Calculated properties

According to PET-OMat-S+D3(BJ) (machine-learned potential), a two-dimensional crystal of monoclinic ZrPtSSe3 (space group Cm) (1-layer slab) has a formation energy of -0.7 eV per atom.
At the WC level, Al2PBi (space group I-42d) shows a formation energy of -0.2 eV per atom.
According to GGA-PBEsol, orthorhombic Zr2Cu3AgSi4 (space group C222) (remark: doubtful: it relaxed to a cell whose proportions differ from the given one's by over 8%) has a formation energy of -0.5 eV per atom.
At the r²SCAN level, CaZn3Ga (space group I4mm) shows a formation energy of -0.3 eV per atom.